trigonal HfTa3Nb2C6 in P3m1 / optB88-vdW / electronic density of states near the Fermi level (within about 0.4 eV) 0.314 states/eV per atom
monoclinic ordered Hf0.5Zr0.5V5 in C2/m / r2SCAN+SOC / electronic density of states near the Fermi level (within about 0.4 eV) 1.562 states/eV per atom
monoclinic Pt3Te2Se4 in Cm / r2SCAN+D3(BJ) / electronic density of states near the Fermi level (within about 0.4 eV) 0.291 states/eV per atom / frequency of the highest optical mode at Γ in the computed cell 212.1 cm⁻¹
tetragonal Ag2Au2SnSb in P4mm / HSE06 hybrid DFT / electronic density of states near the Fermi level (within about 0.4 eV) 0.262 states/eV per atom
orthorhombic La3Cu2 in Fmmm / HSE12s / electronic density of states near the Fermi level (within about 0.4 eV) 0.992 states/eV per atom
In2Ga2N3Sb in Pm / HSE06 hybrid DFT / electronic density of states near the Fermi level (within about 0.4 eV) 0.088 states/eV per atom
Cr3WSb8 in P422, -3.6% biaxial strain in the (110) plane, other dimensions held / optB88-vdW / electronic density of states near the Fermi level (within about 0.4 eV) 0.586 states/eV per atom / spin polarisation in the vicinity of the Fermi level 30.94 % / largest single-site spin moment (m_max) 2.889 μB
monoclinic Ca2IrPdZn in Cm / HSE06 hybrid DFT / electronic density of states near the Fermi level (within about 0.4 eV) 0.286 states/eV per atom
orthorhombic MnFeCo2Ni8 in Fmm2 / HSE06 hybrid DFT (remark: doubtful: the cell isn't fully relaxed) / electronic density of states near the Fermi level (within about 0.4 eV) 0.240 states/eV per atom / spin polarisation in the vicinity of the Fermi level -4.95 % / largest single-site spin moment (m_max) 3.997 μB
orthorhombic LaPrPt10 in Immm / HISS / electronic density of states near the Fermi level (within about 0.4 eV) 0.495 states/eV per atom / spin polarisation in the vicinity of the Fermi level -0.77 % / largest single-site spin moment (m_max) 2.010 μB
monoclinic Mg2SnPb3As4 in Pm / GGA-PBEsol / electronic density of states near the Fermi level (within about 0.4 eV) 0.264 states/eV per atom / frequency of the highest optical mode at Γ in the computed cell 197.1 cm⁻¹ / mixing enthalpy with respect to R-3m MgSn2As2 and R-3m MgPb2As2 3.125 meV per atom
orthorhombic Zr6Ta3Ir2Rh in Cmmm / DFT-LDA / electronic density of states near the Fermi level (within about 0.4 eV) 0.917 states/eV per atom
Sc3PS2 in C2/m / r2SCAN meta-GGA / electronic density of states near the Fermi level (within about 0.4 eV) 0.440 states/eV per atom / frequency of the highest optical mode at Γ in the computed cell 355.9 cm⁻¹
orthorhombic BaZn2AlSi in Fmm2 / r2SCAN+SOC / electronic density of states near the Fermi level (within about 0.4 eV) 0.312 states/eV per atom
TiNb2Ru3 in P4/mmm / GGA-PBEsol / electronic density of states near the Fermi level (within about 0.4 eV) 0.879 states/eV per atom
SrPd3Au2 in Cmmm / DFT-LDA (remark: doubtful: the average over energy may be far from the value at the Fermi level itself, and can even change the other way) / electronic density of states near the Fermi level (within about 0.4 eV) 0.627 states/eV per atom
trigonal Sn2CGe in P3m1 / GGA-PBEsol / electronic density of states near the Fermi level (within about 0.4 eV) 0.217 states/eV per atom / Voigt–Reuss–Hill shear modulus 33.59 GPa / Hill-averaged Young's modulus 87.62 GPa / elastic stiffness c11 111.0 GPa / elastic stiffness c12 53.05 GPa / elastic stiffness c13 47.44 GPa
trigonal ZrMoN2 in P312, at the lattice parameters of TiMoN2 / TPSS / electronic density of states near the Fermi level (within about 0.4 eV) 0.272 states/eV per atom
rock-salt TaC in Fm-3m / r2SCAN meta-GGA / electronic density of states near the Fermi level (within about 0.4 eV) 0.303 states/eV per atom
monoclinic Hf3NbPd8 in C2/m, at the lattice parameters of NbV3Pd8 / DFT-LDA / electronic density of states near the Fermi level (within about 0.4 eV) 0.539 states/eV per atom
Mg2Pd2Al in C2/m / LAK / electronic density of states near the Fermi level (within about 0.4 eV) 0.333 states/eV per atom
TaTiCo in Ima2 / vdW-DF3-opt2 / electronic density of states near the Fermi level (within about 0.4 eV) 1.192 states/eV per atom / mixing enthalpy with respect to I4/mcm Ta2Co and I4/mcm Ti2Co 12.22 meV per atom
orthorhombic LaScGa2 in Cmmm / revTPSS / electronic density of states near the Fermi level (within about 0.4 eV) 0.636 states/eV per atom
trigonal ordered Ta1.5Nb0.5HfC3 in P3m1 / HISS / electronic density of states near the Fermi level (within about 0.4 eV) 0.218 states/eV per atom